Calculated properties

1. interstitially incorporated C close to where the SiO2 film meets the 4H-SiC(1-100) substrate, 1.0 Å into the amorphous SiO2 from interface 2, bonded to 1 C + 3 Si at charge +2, bonded to 1 C + 2 Si at charge -2: HISS (remark: one site in one model; one charge is only metastable; includes a wider rearrangement of the stack; the defect moves or rebonds away from this site; not converged with the cell's size; the same calculation in HSE06 missed its lab check) Fermi level above the 4H-SiC VBM at which charge states 0 and -1 have equal formation energy 4.40 eV